Calculated properties

formula & case & theory & remark & log_10 r for barrier crossing from the gas phase (r in s⁻¹ per unoccupied site, p = 1 Torr, T = 100 °C) & log_10 r for barrier crossing from the gas phase (r in s⁻¹ per unoccupied site, p = 1 Torr, T = 200 °C) & log_10 r for barrier crossing from the gas phase (r in s⁻¹ per unoccupied site, p = 1 Torr, T = 300 °C) & log_10 r for barrier crossing from the gas phase (r in s⁻¹ per unoccupied site, p = 1 Torr, T = 400 °C) \\
\hline
dried amorphous SiO2, with strained, exposed Si and 1.4 free OH per nm² & reaction O-H* + WF6 → O-WF5* + HF (first ligand exchange), lateral cell size 1.45 nm² & transition-state theory on r2SCAN+rVV10 & this method missed its lab check on barriers; one patch of a glass that a learned potential made & -2.5 & -1.8 & -1.3 & -1.0 \\